Calculated properties

r²SCAN gives hexagonal Ir₃NdB₂ (#191) a 450 nm reflectance of 46 %, a 550 nm reflectance of 55 %, a 633 nm reflectance of 57 % and a 650 nm reflectance of 56 %.
r²SCAN predicts that rhombohedral AuRh₈La₃ (#166) has a 450 nm reflectance of 58 %, a 550 nm reflectance of 62 %, a 633 nm reflectance of 66 % and a 650 nm reflectance of 67 %.
r²SCAN predicts that rhombohedral GaRh₂La (#166) has a 450 nm reflectance of 56 %, a 550 nm reflectance of 59 %, a 633 nm reflectance of 55 % and a 650 nm reflectance of 55 %.
r²SCAN gives tetragonal Pt₂Zr₂Ge (#127) a 450 nm reflectance of 55 %, a 550 nm reflectance of 58 %, a 633 nm reflectance of 58 % and a 650 nm reflectance of 58 %.
r²SCAN gives tetragonal AuAg₂Sb (#123) a 450 nm reflectance of 61 %, a 550 nm reflectance of 66 %, a 633 nm reflectance of 67 % and a 650 nm reflectance of 66 %.
r2SCAN+rVV10 predicts that tetragonal Pd₃Ca₄Sb₈ (#115) has a 450 nm reflectance of 53 %, a 550 nm reflectance of 70 %, a 633 nm reflectance of 75 % and a 650 nm reflectance of 75 %.
r²SCAN predicts that orthorhombic Sn₃Ni₅Ca (#63) has a 450 nm reflectance of 44 %, a 550 nm reflectance of 49 %, a 633 nm reflectance of 55 % and a 650 nm reflectance of 55 %.
r2SCAN+rVV10 gives orthorhombic Yb₂Se₃ (#70) a 450 nm reflectance of 20 %, a 550 nm reflectance of 11 %, a 633 nm reflectance of 11 % and a 650 nm reflectance of 10 %.
r²SCAN predicts that orthorhombic Sn₄Pd₄Y₃ (#71) has a 450 nm reflectance of 49 %, a 550 nm reflectance of 45 %, a 633 nm reflectance of 48 % and a 650 nm reflectance of 47 %.
r²SCAN predicts that Nd5Co19B6 (P6/mmm) has a 450 nm reflectance of 54 %, a 550 nm reflectance of 56 %, a 633 nm reflectance of 58 % and a 650 nm reflectance of 59 %.
r²SCAN gives tetragonal AgCu₈ (#139) a 450 nm reflectance of 58 %, a 550 nm reflectance of 67 %, a 633 nm reflectance of 73 % and a 650 nm reflectance of 75 %.
r²SCAN predicts that BiSc2TeO8 (Cmmm) has a 450 nm reflectance of 18 %, a 550 nm reflectance of 13 %, a 633 nm reflectance of 13 % and a 650 nm reflectance of 15 %.